First-principles data

formula & space group & system & method & remark & substitution energy E$_{sub}$ [eV] \\
\hline
Ta$_{2}$TiC$_{3}$ & C2/m & oxygen dopant on a carbon site (O$_{\mathrm{C}}$) (next to 6 Ta), under -0.75% of biaxial strain in the (11-20) plane ({110} on the underlying cubic axes), 1 in 12 & SevenNet-l3i5 (machine-learned potential) & - & -1.17 \\
Ti$_{6}$Ir$_{7}$Al$_{16}$ & Fm$\bar{3}$m & tin dopant on an aluminum site (Sn$_{\mathrm{Al}}$) (9-fold site), 1 in 16 & LDA & doubtful: it includes the strain energy of another functional's geometry & 1.14 \\
YPdAl & P31m & lithium dopant on a palladium site (Li$_{\mathrm{Pd}}$) (9-fold site), 1 in 9 & PBEsol & - & 2.13 \\
ordered Ta$_{0.5}$Nb$_{0.5}$C & P$\bar{6}$m2 & oxygen dopant on a carbon site (O$_{\mathrm{C}}$) (next to 3 Nb and 2 Ta), 1 in 16 & MACE-MPA-0 (machine-learned potential) & - & -2.04 \\
Ta$_{3}$CN$_{2}$ & Cm & bismuth dopant on a tantalum site (Bi$_{\mathrm{Ta}}$) (6-fold site), 1 in 18 & LDA & doubtful: it includes the strain energy of another functional's geometry & 8.79 \\
GeSi2N4 & Cc & O substituting for N (site 4 of 4), 1 in 16 & PBE & doubtful: it includes the strain energy of another functional's geometry & 0.45 \\
Ba3In2O5F2 & I4/mmm & Cd substituting for In, 1 in 4 & vdW-DF-cx & doubtful: it includes the strain energy of another functional's geometry & 2.44 \\
GaAlAsSb & R3m & Si substituting for As, under +0.8% of biaxial strain in the (0001) plane (on the ordered crystal's own axes), 1 in 7 & PBEsol & doubtful: it includes the strain energy of another functional's geometry & 1.34 \\
TaWS2Se2 & P-6m2 & Nb substituting for Ta, 1 in 4 & PBE+D3(BJ) & - & -0.03 \\
Ba2BiTaO6 & R-3 & Sn substituting for Bi, 1 in 4 & PET-OMat-S (machine-learned potential) & - & -0.01 \\
NbMoSe$_{2}$Te$_{2}$ & P$\bar{6}$m2 & tantalum dopant on a niobium site (Ta$_{\mathrm{Nb}}$), 1 in 4 & r²SCAN+rVV10 & - & 0.11 \\
ordered Sn$_{0.5}$Si$_{0.5}$O$_{2}$ & Cmmm & indium dopant on a tin site (In$_{\mathrm{Sn}}$), 1 in 4 & LAK & doubtful: it includes the strain energy of another functional's geometry & 2.17 \\
Sn$_{3}$S$_{2}$Se$_{4}$ & Cm & antimony dopant on a sulfur site (Sb$_{\mathrm{S}}$) (site 1 of 2), 1 in 6 & PBE+D3(BJ) & - & 1.55 \\
SnGeSi & P3m1 & gallium dopant on a germanium site (Ga$_{\mathrm{Ge}}$) (next to 3 Ge and 1 Sn), 1 in 8 & PET-OMat-S (machine-learned potential) & - & -0.03 \\
Ga2NP & P3m1 & O substituting for N (site 1 of 2), 1 in 8 & PBEsol & - & -1.65 \\
ordered Si$_{0.5}$Ge$_{0.25}$Sn$_{0.25}$ & P3m1 & boron dopant on a silicon site (B$_{\mathrm{Si}}$) (next to 1 Si and 3 Sn), 1 in 18 & PET-OMat-S (machine-learned potential) & - & 0.45 \\
NbMoSe$_{4}$ & P$\bar{6}$m2 & sulfur dopant on a selenium site (S$_{\mathrm{Se}}$) (next to 3 Nb), 1 in 16 & PBE & doubtful: it includes the strain energy of another functional's geometry & -0.56 \\
brookite titanium dioxide & Pbca & antimony dopant on a titanium site (Sb$_{\mathrm{Ti}}$), 1 in 16 & r2SCAN & doubtful: it includes the strain energy of another functional's geometry & 6.47 \\
K$_{2}$TaSbO$_{6}$ & Fm$\bar{3}$m & chlorine dopant on an oxygen site (Cl$_{\mathrm{O}}$), 1 in 24 & SevenNet-l3i5 (machine-learned potential) & - & 3.90 \\
Ge$_{6}$Si & C2/m & phosphorus dopant on a germanium site (P$_{\mathrm{Ge}}$) (site 4 of 6), 1 in 36 & PBE & doubtful & 0.31 \\
ordered Zr$_{0.75}$Ti$_{0.25}$N & P4/mmm & chlorine dopant on a nitrogen site (Cl$_{\mathrm{N}}$) (next to 1 Ti and 5 Zr), 1 in 16 & PBEsol & - & 4.34 \\
ordered Si$_{0.5}$Ge$_{0.5}$ & P2/m & carbon dopant on a germanium site (C$_{\mathrm{Ge}}$) (next to 1 Ge and 3 Si), 1 in 12 & PBE & - & 1.92 \\
ordered Al$_{0.25}$Ga$_{0.75}$Sb & P$\bar{4}$3m & tin dopant on a gallium site (Sn$_{\mathrm{Ga}}$), 1 in 12 & PBE & doubtful & 0.83 \\
LaFeSi & P4/nmm & nickel dopant on an iron site (Ni$_{\mathrm{Fe}}$), 1 in 8 & LAK & doubtful: it includes the strain energy of another functional's geometry & -1.50 \\